Simulation summary

Within hybrid DFT (HSE06), SrHN (I4mm) is found to have a heat of formation of -0.70 eV/atom.